With DFT-r2SCAN, we obtain for the Al3 Ga1 Sb4 (102) surface in I-42m a surface energy γ of 0.63 J m-2.